DFT results

Sn_Al in alpha-alumina (charge +1, no free-carrier scattering, 1e20 defects/cm³, averaged over directions) was studied in PBEsol (partly with r2SCAN force constants) + T-matrix and Boltzmann transport (remark: the same calculation in r2SCAN missed its lab check on dopants that give free carriers), where its κ_lat at room temperature with the defects modeled as pure mass disorder equals 28.1 W/m-K.
A Zn atom (bonded to 4 O; 3.66 Å from the defect) at interstitial H (charge -1; as a hydroxyl; nearest metals Zn at 2.1 Å, Ga at 2.4 Å, In at 2.5 Å, Zn at 2.6 Å and Zn at 2.7 Å) in amorphous InGaZnO4 was studied in LAK on r2SCAN geometries (remark: such values missed their lab check; a learned potential made the glass; metals trap two of the electrons, and in HSE06 such forms are almost never as stable as charge +1; includes a lasting rearrangement of the glass; the sign means little, as η is near 1), where its C_Q (e²qQ/h) of ⁶⁷Zn equals -17.7 MHz.
An O atom (bonded to 2 Ga and 1 Zn; 2.65 Å from the defect) at interstitial H (charge -1; as H on metal; nearest metals Ga at 1.6 Å, Ga at 2.1 Å, Ga at 2.9 Å, Zn at 3.1 Å and Zn at 3.2 Å) in amorphous Ga-Zn oxide (Ga:Zn = 2:1) was studied in r2SCAN meta-GGA (remark: not checked against measurements; a learned potential made the glass; usually not the lowest form at this charge; includes a lasting rearrangement of the glass; without the cell's charged background, about 0.2 eV higher per unit of positive charge; with the core hole its sign may differ), where its O 1s BE shift (initial state only) vs. mean O BE of the defect-free film equals -0.04 eV and its O 1s BE shift (initial state only, same atom, defective minus pristine) equals 0.00 eV.
Within ωB97M-V//ωB97X-D3(BJ), the reactant complex of the gas-phase ligand exchange CoCp2 + AlCl3 → CoCpCl + AlCpCl2 (doublet) (remark: not checked against measurements) is found to have a relative enthalpy at 298 K (vs. separated reactants) of -84.2 kJ/mol.
Within HSE06 hybrid DFT, wurtzite GaN alloyed with Mg and Ta at 4.17% and 2.08% of the cation sites, respectively (stress-free, one quasi-random Ga45Mg2TaN48 cell, single domain) (remark: the same calculation in r2SCAN+rVV10 missed its lab check) is found to have a piezoelectric strain constant d33 of 3.0 pm/V, a piezoelectric strain constant d31 of -1.5 pm/V, a piezoelectric strain constant d15 of -3.0 pm/V and a thin-film piezoelectric coefficient d33,f along c, substrate-clamped of 2.22 pm/V.
the manganese–mercury neutral-atom pair in isolation (lowest electronic state found, relative to the separate atoms) was studied in scalar-relativistic LDA (remark: not checked against measurements), where its interaction potential at an internuclear distance of 1.3 Å equals 48.00 eV, its interaction potential at an internuclear distance of 1.4 Å equals 32.35 eV, its interaction potential at an internuclear distance of 1.5 Å equals 21.68 eV, its interaction potential at an internuclear distance of 1.6 Å equals 14.42 eV, its interaction potential at an internuclear distance of 1.8 Å equals 6.031 eV and its interaction potential at an internuclear distance of 2 Å equals 2.269 eV.
Within DFT (PBEsol), the asymmetric 48.6° grain boundary (2 -5 0)/(-14 -1 8) (Σ87) in bcc Mo (remark: not checked against measurements) is found to have a γ_GB of 2.25 J m⁻².
Mg_i in ferroelectric orthorhombic hafnium oxide was studied in r2SCAN with HSE06 band edges + a polaron self-interaction correction (remark: the carriers may be the host's own; a lower state may be missing; a charge may not be stable; the host's gap may be too narrow; the carriers probably lie mostly on the host's atoms), where its trap level E_t − E_v (+/2+) equals 4.86 eV, its trap depth E_c − E_t (+/2+) equals 1.22 eV, its trap level E_t − E_v (0/+) equals 4.96 eV and its trap depth E_c − E_t (0/+) equals 1.13 eV.
The reaction NH3(g) → NH2* + H* (dissociative adsorption; NH2 goes to the Al atom and H to the N atom) at two bonded surface atoms (bare Al and bare N) on clean AlN(10-10) surface (1.23 nm² cell) was studied in RPBE//r2SCAN+rVV10 (remark: r2SCAN+rVV10 missed its lab check on barriers), where its surface reaction barrier from the adsorbed reactant, E_act equals 0.73 eV, its E_TS relative to separated reactants equals -0.65 eV and its backward reaction barrier equals 1.29 eV.
Within DFT (PBEsol), RP-phase Sr3Ti2O7 ((001) film clamped to the lattice of SrVO3, space group Ccce) (remark: not checked against measurements) is found to have a strain energy E_strain relative to the zero-stress cell of 114.5 meV per formula unit, an average in-plane stress (tensile positive) of -5.8 GPa and an in-plane biaxial strain (tensile positive) of -1.95 %.
Within HSE06//r2SCAN+rVV10, the reaction NH2(surface) + HBr(g) → Br(surface) + NH3(g) on rearranged configuration of a-Si3N4 with surface NH2 and NH after Br-for-NH2 substitution at 1.7 nm⁻² (1.16 nm² cell) (remark: not checked against measurements; its edge-sharing tetrahedra may be unusually reactive; one patch of a glass that a learned potential made) is found to have an integral reaction energy at this coverage, averaged from zero coverage of -0.40 eV and a mean energy change of the reaction on going from 0.9 nm⁻² to this coverage of -0.33 eV.
Within RPBE + a wind-force scattering model, the hop of a single Co impurity into an adjacent Ru vacancy in Ru (ruthenium) (P6_3/mmc) (2.7 Å jump with fractional vector 1, 1, 0) (remark: the same calculation in r2SCAN missed its lab check; the functionals differ widely; its sign is often wrong in transition metals) is found to have an electron-wind coefficient K = Z*_wind ρ for current along the jump (negative for a push along the electron flow) of 74 μΩ cm.